Simulation summary

TaPt2SSe5 [P3m1, no. 156] was studied in HSE06, where its D(E) averaged from about 0.2 eV below to about 0.2 eV above EF equals 0.215 states/eV per atom. YbBiO2 [R-3m] was studied in HSE06, where its D(E) averaged from about 0.2 eV below to about 0.2 eV above EF equals 0.200 states/eV per atom and its mean Fermi speed equals 7.346 10⁵ m/s. VS2 [P4_2/mnm, no. 136] was studied in GGA-PBEsol, where its D(E) averaged from about 0.2 eV below to about 0.2 eV above EF equals 0.776 states/eV per atom. NbNi [Pmma, no. 51] (-1.2% strain applied along the [001] axis) was studied in TM, where its D(E) averaged from about 0.2 eV below to about 0.2 eV above EF equals 1.122 states/eV per atom and its mean Fermi speed equals 2.938 10⁵ m/s.